Computed values

An O atom (bonded to 1 In and 2 Ga; 1.74 Å from the defect) at an O vacancy holding two H (charge +2; as one H on metal and a hydroxyl; the missing O was bonded to 3 Ga; nearest metals Ga at 1.9 Å, Ga at 2.0 Å, Ga at 2.4 Å, In at 3.3 Å and Ga at 3.3 Å) in amorphous In-Ga oxide (In:Ga = 1:1) was studied in LAK on r2SCAN geometries (remark: such values missed their lab check; a learned potential made the glass), where its ¹⁷O quadrupolar coupling constant C_Q equals -3.13 MHz.

Within rev-vdW-DF2//r2SCAN+rVV10, the reaction Sn(SCH3)4* → Sn vacancy + Sn(SCH3)4(g) at a top Sn atom (originally bonded to 6 F) on (001) SnF₄ surface (simulation cell with a 1.65 nm² cross-section parallel to the surface) (remark: not checked against measurements; a state may be metastable) is found to have a desorption energy of the volatile etch product of 3.25 eV.